DFT results

formula; space group; method; Hill-averaged shear modulus GH [GPa]; Young's modulus (Voigt–Reuss–Hill average) [GPa]; elastic modulus C11 [GPa]; elastic modulus C12 [GPa]; elastic modulus C13 [GPa]; elastic modulus C33 [GPa]
AgCuAl; P3m1; PET-MAD-S 1.6 (machine-learned potential); 34.64; 93.33; 151.3; 80.70; 63.92; 198.7